Computed values

LAK on r²SCAN geometries gives an O atom (bonded to 2 Ga and 2 Zn at 1.91 to 2.14 Å) in a-InGaZnO4 (cooling rate 3 K/ps) (defect-free quenched configuration #7) (remark: such values missed their lab check; a learned potential made the glass) a C_Q(¹⁷O) of 3.13 MHz.